Relaxed structures from a DFT study of the aqueous cleavage of the Si-N bond of SiF3-NHBH2 (a cluster model of SiBN) by HF with H3O⁺; 3 further explicit waters, its parts already together

They can include metastable forms and fragments. Learned potentials proposed many of the starting structures.

The reactants' complex (1 B, 4 F, 13 H, 1 N, 4 O and 1 Si atoms, charge +1, singlet), relaxed in B3LYP-D4 in a continuum of water:
24
pbc="F F F"
B -0.733 -3.043 -0.395
N -0.812 -1.731 0.131
Si -0.314 -1.226 1.659
F -0.223 -2.436 2.679
F 1.121 -0.537 1.671
F -1.3 -0.146 2.277
F -1.585 0.506 -1.631
O 0.938 1.113 -1.476
O -2.064 2.088 0.052
O 0.545 2.561 0.66
O 2.45 -0.893 -1.102
H -1.098 -3.238 -1.527
H -0.307 -3.935 0.294
H -1.165 -1.001 -0.501
H -1.861 1.229 -0.848
H 1.553 0.295 -1.31
H 0.887 1.673 -0.632
H 0.004 0.797 -1.648
H -2.56 1.692 0.788
H -1.167 2.322 0.41
H 0.845 3.484 0.611
H 0.906 2.211 1.492
H 3.327 -0.762 -1.498
H 2.616 -1.025 -0.154

The products' complex (1 B, 4 F, 13 H, 1 N, 4 O and 1 Si atoms, charge +1, singlet), relaxed in B3LYP-D4 in a continuum of water:
24
pbc="F F F"
B 1.379 -0.891 -2.193
N 0.638 -2.082 -2.171
Si -1.774 0.237 0.249
F -3 0.95 -0.6
F -0.574 0.861 -0.711
F -1.671 1.52 1.359
F -2.797 -0.638 1.218
O -1.791 -1.223 -0.933
O 1.922 0.729 1.375
O 0.518 2.796 1.803
O -0.372 -0.642 1.167
H 2.123 -0.644 -1.276
H 1.249 -0.133 -3.122
H 0.126 -2.415 -2.987
H 2.544 0.474 2.079
H 0.815 -2.818 -1.489
H -2.233 -2.034 -0.626
H -0.927 -1.486 -1.358
H 1.188 2.025 1.62
H 2.427 0.702 0.543
H -0.393 2.413 1.617
H 0.682 3.516 1.164
H 0.514 -0.186 1.245
H -0.593 -1.03 2.03

An intermediate (1 B, 4 F, 13 H, 1 N, 4 O and 1 Si atoms, charge +1, singlet), relaxed in B3LYP-D4 in a continuum of water:
24
pbc="F F F"
B 1.265 -1.443 1.275
N 1.024 -1.96 -0.009
Si -0.42 -2.412 -0.868
F 0.471 -3.111 -2.115
F -1.454 -1.711 0.328
F -1.103 -1.381 -1.962
F -1.189 -3.829 -0.609
O 1.31 1.811 -0.559
O -1.761 0.808 0.714
O 0.384 1.812 1.854
O -0.938 1.359 -1.702
H 2.412 -1.259 1.617
H 0.365 -1.191 2.033
H 1.867 -2.167 -0.544
H -1.66 -0.191 0.659
H 1.032 1.85 0.425
H 0.454 1.671 -1.11
H 1.705 2.669 -0.804
H -1.587 1.135 -0.228
H -0.993 1.166 1.267
H 0.292 2.683 2.276
H 0.844 1.246 2.498
H -1.322 1.983 -2.34
H -0.997 0.463 -2.094

An intermediate (1 B, 4 F, 13 H, 1 N, 4 O and 1 Si atoms, charge +1, singlet), relaxed in B3LYP-D4 in a continuum of water:
24
pbc="F F F"
B -3.165 0.297 -1.385
N -1.773 -0.169 -1.346
Si -0.4 1.264 -1.049
F -1.041 2.084 -2.276
F -1.044 1.439 0.418
F 0.771 2.395 -0.745
F 0.69 0.124 -1.394
O 2.042 1.636 1.728
O 1.52 -0.885 1.683
O 2.753 -1.775 -0.382
O -0.978 -1.486 1.168
H -3.725 0.491 -0.343
H -3.674 0.496 -2.452
H -1.5 -0.65 -2.21
H 0.539 -1.084 1.519
H 1.648 2.11 2.478
H 2.474 -1.2 -1.114
H 1.7 2.085 0.933
H 1.67 0.129 1.717
H 2.043 -1.246 0.875
H 3.719 -1.686 -0.342
H -1.591 -0.797 -0.54
H -1.091 -2.449 1.227
H -1.588 -1.121 1.831
